DFT results

When the (101) NiPt5Fe4 surface in P4/mmm, No. 123 (thickness t = 10.6 Å) is calculated with PBEsol, the specific surface energy is 2.41 J/m2.
When the (110) CuPt4Nb5 surface in P4/mmm, No. 123 (thickness t = 3.9 Å) is calculated with PBEsol, the specific surface energy is 2.50 J/m2.
When the (311) surface of ScRh3 in Pm-3m (5.8 Å film) is calculated with r2SCAN, the specific surface energy is 2.36 J/m2.
We ran SevenNet-l3i5 (machine-learned potential) on the (11-20) FeCuSb surface in R3m, No. 160 (thickness t = 8.1 Å) and found that its specific surface energy is 0.72 J/m2.
We ran HSE06 on the (11-20) Zn2HgS3 surface in P3m1, No. 156 (thickness t = 9.7 Å) and found that its specific surface energy is 0.31 J/m2.
When the (110) AgSrO2 surface in C2/m, No. 12 (thickness t = 20.0 Å) is calculated with MACE-MPA-0 (machine-learned potential), the specific surface energy is 0.96 J/m2.
We ran PET-OMat-S (machine-learned potential) on the (010) SnSi6C surface in Cm, No. 8 (thickness t = 5.5 Å) and found that its specific surface energy is 0.98 J/m2.
When the (100) surface of ScNiCu in Cmcm (5.9 Å film) is calculated with PET-OMat-S (machine-learned potential), the specific surface energy is 1.57 J/m2.